Task: estimate the r²SCAN result for S substituting for Sc at the Σ5 (210)[001] symmetric tilt grain boundary in L12 Al3Sc (substituting on the most open Sc site, one solute atom per 1.12 nm²) (remark: not checked against measurements; the solute relaxes over 1 Å off that site).
Answer: E_seg relative to a substitutional site in bulk Al3Sc (negative if bound) -1.17 eV